Calculated properties

Crystal; Space group; System; Functional; Remark; Result
InTe; -; 2D form; DFT (PBE); -; lowest optical phonon frequency at Γ (imaginary shown as negative) 31.09 cm^-1
orthorhombic WMo; Cmmm, no. 65; (010) in-plane biaxial strain of +2%; PET-OMat-S (machine-learned potential); -; lowest optical phonon frequency at Γ (imaginary shown as negative) 118.2 cm^-1
normal spinel MnGa2O4; -; -; SevenNet-l3i5 (machine-learned potential); not the ground state; lowest optical phonon frequency at Γ (imaginary shown as negative) 114.3 cm^-1
rhombohedral Mg2SSe; R-3m, no. 166; (11-20) in-plane biaxial strain of +2.4%; PBEsol+D3(BJ); -; lowest optical phonon frequency at Γ (imaginary shown as negative) 128.1 cm^-1
rhombohedral Hg5Se2Te3; R3m, no. 160; (001) in-plane biaxial strain of +3%; DFT (PBE); -; lowest optical phonon frequency at Γ (imaginary shown as negative) 15.11 cm^-1
rhombohedral Zn2STe; R3m, no. 160; (0001) in-plane biaxial strain of -1.6%; DFT (PBEsol); -; lowest optical phonon frequency at Γ (imaginary shown as negative) 50.91 cm^-1
ZrO2; P42/nmc; +2.4% biaxial strain in the (001) plane; CHGNet 0.3.0 (machine-learned potential); -; lowest optical phonon frequency at Γ (imaginary shown as negative) -99.83 cm^-1
trigonal InGaP2; P3m1, no. 156; (0001) in-plane biaxial strain of +1.6%; GFN1-xTB (tight binding); -; lowest optical phonon frequency at Γ (imaginary shown as negative) 55.80 cm^-1
cubic InB3As4; P-43m, no. 215; -; PET-MAD-S 1.6 (machine-learned potential); -; lowest optical phonon frequency at Γ (imaginary shown as negative) 102.7 cm^-1
orthorhombic CoPt; Pmma, no. 51; -; MACE-MPA-0 (machine-learned potential); -; lowest optical phonon frequency at Γ (imaginary shown as negative) 75.74 cm^-1
tetragonal GeSn2N4; I-42d, no. 122; pressure: 16 GPa; PET-OMat-S (machine-learned potential); -; lowest optical phonon frequency at Γ (imaginary shown as negative) 87.82 cm^-1
TiS; P63/mmc; +1.5% biaxial strain in the (0001) plane; DFT (PBE); -; lowest optical phonon frequency at Γ (imaginary shown as negative) 235.4 cm^-1
trigonal YLuO3; P3m1, no. 156; -; DFT (PBEsol); -; "lowest optical phonon frequency at Γ (imaginary shown as negative) 122.7 cm^-1; mean high-frequency relative permittivity 4.440; zero-frequency electronic refractive index (directional average) 2.107; birefringence Δn (ne − no) -0.036"
trigonal TiSiC2; P3m1, no. 156; -; DFT (PBE); -; lowest optical phonon frequency at Γ (imaginary shown as negative) 59.74 cm^-1
monoclinic Li2GaAlO4; C2/m, no. 12; -; PET-OMat-S (machine-learned potential); -; lowest optical phonon frequency at Γ (imaginary shown as negative) 206.0 cm^-1
rhombohedral CuZnSn2O6; R3, no. 146; -; MACE-MPA-0 (machine-learned potential); -; lowest optical phonon frequency at Γ (imaginary shown as negative) 104.4 cm^-1
tetragonal AlNO4; I-4, no. 82; -; DFT (PBEsol); -; "lowest optical phonon frequency at Γ (imaginary shown as negative) 177.4 cm^-1; mean high-frequency relative permittivity 2.742; zero-frequency electronic refractive index (directional average) 1.656; birefringence Δn (ne − no) -0.006"
rhombohedral YInO3; R32, no. 155; -; MACE-MPA-0 (machine-learned potential); -; lowest optical phonon frequency at Γ (imaginary shown as negative) 123.1 cm^-1
L12 Au3Cu; -; (001) in-plane biaxial strain of +1%; DFT (PBE); -; lowest optical phonon frequency at Γ (imaginary shown as negative) 74.02 cm^-1
rhombohedral MoSTe; R3m, no. 160; +2% strain applied along the [1-100] axis; PET-OMat-S+D3(BJ) (machine-learned potential); -; lowest optical phonon frequency at Γ (imaginary shown as negative) 164.6 cm^-1
MoP; P-6m2; -; DFT (r2SCAN); -; lowest optical phonon frequency at Γ (imaginary shown as negative) 397.2 cm^-1
AsSbSeTe2; R3m; -; DFT-LDA; -; lowest optical phonon frequency at Γ (imaginary shown as negative) 52.73 cm^-1
B1 AgCl; -; (111) in-plane biaxial strain of +2.4%; DFT (PBE); -; lowest optical phonon frequency at Γ (imaginary shown as negative) 75.93 cm^-1
rhombohedral AlCu; R-3m, no. 166; +2.4% strain along [0001], no Poisson relaxation; PET-OMat-S (machine-learned potential); -; lowest optical phonon frequency at Γ (imaginary shown as negative) 146.7 cm^-1